Simulation summary

Formula & Space group & System & Method & Remark & WF [eV] \\
\hline
BiLa$_2$Te & I4$_1$/amd, No. 141 & (001) facet, slab thickness = 9.7 Å & WC & doubtful & 3.3 \\